| Compound | Symmetry | Case | Method | Remark | Result |
|---|---|---|---|---|---|
| In3GaAl2Sb6 | Cm | - | RPBE | - | calculated widest gap in the density of states around EF 0.327 eV; calculated highest occupied to lowest unoccupied eigenvalue gap 0.327 eV |
| CdFe2Sb2P6O24 | #148 | - | LDA | - | calculated electronic band gap 1.29 eV |
| NbSiC2 | #160 | - | GGA-PBEsol | without LO-TO splitting | top zone-centre optical mode 702 cm⁻¹ |
| ordered Mg0.5Zn0.5Si0.5Ge0.5O3 | #146 | - | r²SCAN | - | energy relative to the composition-weighted average of MgZnGe2O6 and MgZnSi2O6 in their R3 forms 6.005 meV/atom |
| ordered GaTe0.5Se0.5 | #8 | freestanding sheet, thickness 1 layer | HSE06@PBE | doubtful | valence band maximum below the vacuum level 5.71 eV |
| cubic disilver oxide(111) | #224 | 11.1 Å slab | r²SCAN | - | valence band maximum below the vacuum level 5.08 eV |
| NbMoSe2S2 | #156 | neutral Se-on-Mo antisite defect, 24 atoms/cell | GFN1-xTB (tight binding) | - | N(E) within ~0.4 eV of EF 0.691 states/eV per atom |
| K3BiO3 | #198 | Pb atom occupying a Bi lattice site, sublattice concentration 1/4 | PBE+D3(BJ) | - | calculated widest gap in the density of states around EF 2.540 eV; calculated highest occupied to lowest unoccupied eigenvalue gap 0.468 eV |
| ordered Ta0.2Nb0.8Ru | #12 | - | SevenNet-0 (machine-learned potential) | - | formation enthalpy -0.24 eV per atom |
| BaPb3S4O12 | #6 | - | GGA-PBEsol | - | mean atomic volume 15.0 A^3/atom |
| GaAlN2 | P3m1 | neutral N vacancy (next to 1 Al and 3 Ga), 32-atom cell, from the pure elements | PBEsol+D3(BJ) | doubtful: it includes the strain energy of another functional's geometry | formation energy 3.95 eV |
| Hf2ZrCN | #160 | B atom occupying a N lattice site, sublattice concentration 1/7 | GGA-PBE | doubtful: the average over energy may be far from the value at the Fermi level itself, and can even change the other way | N(E) within ~0.4 eV of EF 0.514 states/eV per atom |
| RbMnSb | P4/nmm | (100) surface, 4.6 Å film | GGA-PBEsol | not the ground state | magnetic moment 1.32 Bohr magnetons per atom |
| B32 LiCd(111) | - | 7.8 Å slab | GGA-PBE | - | mean nearest-neighbour (NN) spacing 2.778 angstrom; separation of the film's two opposite outermost atomic planes 6.468 angstrom; minimum nearest-neighbour distance 2.717 angstrom |
| CdI2-type stannic selenide | - | freestanding sheet, number of layers: 2 | PBE+D3(BJ) | - | valence band maximum below the vacuum level 5.93 eV |
| ordered Sc0.6Al0.4N(100) | #12 | 13.2 Å slab | r²SCAN | - | calculated electronic band gap 1.23 eV |
| HfTiN | Cmmm | (010) surface, 15.0 Å film | GGA-PBEsol | - | electron work function 3.61 eV |
| LiAgTe | #216 | - | HSE06@PBE | - | calculated minimum vertical band gap 1.638 eV |
| L10 NiCu(110) | #123 | 10.5 Å slab | WC | - | E_surf 2.52 J m-2 |
| Ti3C2Ge MAX phase | - | In atom occupying a Ge lattice site, sublattice concentration 1/8 | GGA-PBEsol | - | substitution energy E_sub 0.84 eV |
| ThAgPO(100) | #129 | 7.9 Å slab | GGA-PBEsol | - | N(E) within ~0.2 eV of EF 0.131 states/eV per atom |
| Ta3CN2 | #8 | P atom occupying a N lattice site (site 1 of 2), sublattice concentration 1/12 | GGA-PBEsol | - | substitution energy E_sub 2.81 eV |
| Zr2AlN MAX phase | - | Sn atom occupying an Al lattice site, sublattice concentration 1/8 | LDA | - | N(E) within ~0.4 eV of EF 0.369 states/eV per atom |
| Sb2Te3 (diantimony tritelluride) | - | freestanding sheet | r²SCAN | - | electron affinity 4.25 eV |